Calculated properties

α-cristobalite SiO2(101) with 2.4 OSiMe3 and 2.4 OH per nm², band of the rock of CH3 bonded to Si (mixed with the bend of OH bonded to Si; antisymmetric Si-C stretch of CH3 bonded to Si; the highest in wavenumber of 3 such; 14 modes per cell), 1.6 nm² cell
functional: DFT-PBEsol
remark: not checked against measurements; one of several forms of this termination; rough, from few k-points
IIR per cell (in-plane, x + y): 1800 km/mol

H-terminated Si(001)-(2×1), band of the bend of H bonded to Ge and Si (mixed with the bend of GeH bonded to two Si; the lower in wavenumber of 2 such; one mode per cell) at the reacting site after the step H* + H* → H2(g) (with both atoms from the first of two neighbouring top atoms that aren't dimerised (SiH-H and GeH-H); each site atom also has an outer H), slab model with a cell area of 2.4 nm²
functional: rev-vdW-DF2
remark: not checked against measurements; the product may have lower forms
infrared intensity per cell for polarization perpendicular to the surface: 0.0 km/mol